Calculations on the (010) orthorhombic TaNbN2 surface [#44] (5.7 Å thick) with DFT-PBE yield a work function of 4.80 eV.